Calculated properties

Ge(100)-(2×1) with each dimer capped by two Cl, one per atom, plus 0.8 adsorbed O per nm², reaction 1/2 O2(g) → O(surface), in-plane supercell area: 1.28 nm2 by rev-vdW-DF2//r2SCAN+rVV10 (remark: r2SCAN+rVV10 missed its lab check on metals; a rebuilt layer, which a real surface needn't reach) => mean reaction energy (from zero up to this coverage) -2.39 eV
4H-SiC(000-1):H (1 ML H on the top C layer) after substitution of 9.2 H nm⁻² by F, reaction H(surface) + HF(g) → F(surface) + H2(g), in-plane supercell area: 0.98 nm2 by RPBE//r2SCAN+rVV10 (remark: r2SCAN+rVV10 missed its lab check on metals; a rebuilt layer, which a real surface needn't reach; on the hexagonally stacked one of this polytype's two terraces; this coverage is unstable against its neighbours, or a lower structure was missed) => mean reaction energy (from zero up to this coverage) 0.50 eV, mean reaction energy (from 6.1 per nm² up to this coverage) 0.48 eV